DFT results

Formula; Space group; Case; Functional; Remark; Substitution energy E_sub [eV]
Ta3Al2C; P4132; S substituting for C, 1 in 4; PET-MAD-S 1.6 (machine-learned potential); -; 0.71
Ti4Al3; Cmmm; substitutional Zn impurity at the Al site, 1 in every 12 substituted; PET-OMAD-S (machine-learned potential); -; 0.26
InAl3PAs3; Pmm2; substitutional Ga impurity at the Al site (site 3 of 3), 1 in every 12 substituted; DFT-LDA; -; 0.42
Ba3Au3Ag2; P21/m; substitutional In impurity at the Ag site, 1 in every 8 substituted; GGA-PBEsol; -; -0.15
TaVMo6; P4/mmm; substitutional Nb impurity at the Ta site, 1 in every 4 substituted; r²SCAN; -; 0.13
Sn5Ge7; P-4m2; substitutional Ga impurity at the Ge site (site 4 of 4), 1 in every 14 substituted; vdW-DF3-opt1; -; -0.03
Mg2Cd2S3Se; P3m1; substitutional Cl impurity at the S site (site 2 of 3), 1 in every 12 substituted; HSE; doubtful: it includes the strain energy of another functional's geometry; 1.51
Nb2Pd; P4/nmm; substitutional Ag impurity at the Pd site, 1 in every 8 substituted; r²SCAN; -; 1.09